DFT results

Crystal	Space group	Case	Functional	Workfunction [eV]
PdPt2La3Mg3	P-62m, No. 189	(10-10) surface plane, 13.2 Å film	hybrid DFT (HSE06)	2.68